| crystal | space group | functional | result |
|---|---|---|---|
| K$_{2}$TaI$_{2}$Br$_{4}$ | P$\bar{1}$, #2 | r2SCAN+rVV10 | Ta–Br nearest-neighbor distance 2.54 Å; Ta–I nearest-neighbor distance 2.81 Å; K–Br nearest-neighbor distance 3.40 Å |
| Ba$_{3}$Fe$_{2}$RhO$_{9}$ (barium iron rhodium oxide) | P$\bar{3}$m1, #164 | r2SCAN+U | calculated rate of change of the minimum vertical gap with the natural logarithm of volume -0.27 eV; normalized volume derivative of the magnetic moment, (V/M)(dM/dV) 0.06; inverse volume compressibility 140 GPa |
| KS2 | I-42d | r2SCAN+rVV10 shifted to the HSE06 gap | direct absorption onset at α = 1 μm⁻¹ 3.19 eV; calculated onset–gap separation (E$_{onset}$ − E$_{gap}$) 0.07 eV; direct absorption onset at α = 10 μm⁻¹ 3.75 eV; direct-transition absorption coefficient α(589 nm) 0.00 per μm; theoretical maximum power conversion efficiency of a 0.5 μm thick solar cell from direct absorption 2.8 % |
| Cm$_{6}$HfO$_{12}$ | R$\bar{3}$, #148 | r2SCAN | calculated bandgap energy 0.0 eV |
| CaNb$_{2}$O(P$_{4}$O$_{13}$)(P$_{2}$O$_{7}$) | C2/m, #12 | r2SCAN shifted to the HSE06 gap | direct absorption onset at α = 1 μm⁻¹ 4.47 eV; calculated onset–gap separation (E$_{onset}$ − E$_{gap}$) 0.42 eV; direct absorption onset at α = 10 μm⁻¹ 4.84 eV; direct-transition absorption coefficient α(589 nm) 0.00 per μm; theoretical maximum power conversion efficiency of a 0.5 μm thick solar cell from direct absorption 0.0 % |
| ScZr2Zn5 | I4/mmm | r2SCAN | Sc 3d PDOS at E$_{F}$ (states/eV/Sc atom) 0.68; Zr 4d PDOS at E$_{F}$ (states/eV/Zr atom) 1.05; Zn 3d PDOS at E$_{F}$ (states/eV/Zn atom) 0.012 |
| KNa2CuO2 | I4mm | r2SCAN | mean Bader atomic volume of potassium 21.2 Å^3; mean Bader atomic volume of sodium 9.0 Å^3; mean Bader atomic volume of copper 22.3 Å^3; mean Bader atomic volume of oxygen 19.5 Å^3 |
| MgMnV$_{4}$O$_{12}$ (magnesium manganese vanadium oxide) | C2, #5 | HSE06 | calculated bandgap energy 2.9 eV |
| In2SnBr2Cl2 | C2/m | r2SCAN+rVV10 | In 5s PDOS per atom integrated over occupied states 1.9; band center ε_5s − E$_{VBM}$ of occupied In states -2.68 eV; In 5p PDOS per atom integrated over occupied states 0.8; Sn 5s PDOS per atom integrated over occupied states 1.9; band center ε_5s − E$_{VBM}$ of occupied Sn states -5.22 eV; Sn 5p PDOS per atom integrated over occupied states 1.4 |
| Ta-Ni-Sn compound TaNi$_{9}$Sn$_{2}$ | P4/mmm, #123 | r2SCAN | reflectivity for light of wavelength 450 nm 53 %; reflectivity for light of wavelength 550 nm 59 %; reflectivity for light of wavelength 633 nm 62 %; reflectivity for light of wavelength 650 nm 62 % |
| Ca-Mg-Al compound CaMg$_{7}$Al$_{5}$ | Imm2, #44 | r2SCAN | DOS at E$_{F}$ 0.37 per eV per atom |
| Ca-Pd compound Ca$_{2}$Pd | Pnma, #62 | r2SCAN | ε″ (interband, 0.5 eV) 49; ε″ (interband, 0.75 eV) 34; ε″ (interband, 1 eV) 40; ε″ (interband, 1.25 eV) 32; ε″ (interband, 1.5 eV) 18; ε″ (interband, 2 eV) 7.3 |
| Hf$_{3}$NbC$_{4}$ (hafnium niobium carbide) | R$\bar{3}$m, #166 | r2SCAN | reflectivity for light of wavelength 450 nm 39 %; reflectivity for light of wavelength 550 nm 40 %; reflectivity for light of wavelength 633 nm 40 %; reflectivity for light of wavelength 650 nm 39 % |
| Y5GeP4 | I4/m | r2SCAN | atomic volume 23 Å^3/atom |
| LaNpCl$_{6}$ (lanthanum neptunium chloride) | P$\bar{6}$, #174 | r2SCAN+U | formation energy -2.6 eV atom⁻¹ |
| KFeTeO$_{6}$ | P312, #149 | r2SCAN+U | magnitude of the spin contribution to the iron magnetic moment in the presence of SOC 2.76 μB; net spin magnetic moment including spin–orbit interaction 3.00 μB per formula unit |
| LaYH$_{2}$I$_{4}$ | P$\bar{6}$m2, #187 | r2SCAN+rVV10 | average QTAIM charge of La 1.79 e; average QTAIM charge of Y 1.95 e; average QTAIM charge of H -0.63 e; average QTAIM charge of I -0.62 e |
| PuH$_{2}$Cl$_{6}$ | C2/c, #15 | r2SCAN+rVV10 | electric field gradient V$_{zz}$ at H 2.45 ×10²¹ V/m²; hydrogen electric field gradient (EFG) asymmetry parameter 0.00; unsigned quadrupole coupling constant (QCC) of H 0.169 MHz; highest nuclear quadrupole resonance frequency of hydrogen 0.127 MHz |
| Pt$_{8}$Zn$_{2}$Ge (platinum zinc germanide) | C2/m, #12 | r2SCAN | Re ε$_{r}$ at 633 nm wavelength -6.7; absorptive part ε$_{2}$ of the complex permittivity for 633 nm light 25 |
| K$_{2}$NpCl$_{6}$ (potassium neptunium chloride) | C2/m, #12 | r2SCAN+rVV10 | b-axis hole mass m$_{h}$,b 13 m₀; m* of holes at 8° from the normal to (100) 19 m₀; hole effective mass at 8° from the c axis 26 m₀ |
| Ta$_{2}$NiB$_{3}$ (tantalum nickel boride) | Fmmm, #69 | r2SCAN | absorption cross section per unit volume of a small sphere in water from 400 to 700 nm 12 μm²/μm³; absorption cross section per unit volume of a small sphere in water from 700 to 1350 nm 5.7 μm²/μm³ |
| defect chalcopyrite cobalt thiogallate | - | r2SCAN | linear pressure coefficient of E$_{g}$ -16.6 meV/GPa; calculated band gap volume deformation potential 0.84 eV; normalized volume derivative of the magnetic moment, (V/M)(dM/dV) 0.10; inverse volume compressibility 50.6 GPa |
| Mg-Ti-V compound MgTi$_{2}$V | P4/mmm, #123 | r2SCAN | mean Bader atomic volume of magnesium 8.8 Å^3; mean Bader atomic volume of titanium 19.2 Å^3; mean Bader atomic volume of vanadium 21.5 Å^3 |
| Mg-Pd-Ga compound Mg$_{3}$Pd$_{2}$Ga$_{4}$ | C2/m, #12 | r2SCAN | single-crystal elastic constant C11 140 GPa; single-crystal elastic constant C12 40.5 GPa; single-crystal elastic constant C13 60.5 GPa; single-crystal elastic constant C22 169 GPa; single-crystal elastic constant C23 85.8 GPa; single-crystal elastic constant C33 126 GPa |